DFT-PBEsol predicts that Rh2Ir [R-3m, rhombohedral] has an average volume per atom of 13.7 A^3/atom.
HSE06+D3 predicts that AsCl2F [Pnma, orthorhombic] has an average volume per atom of 24.6 A^3/atom.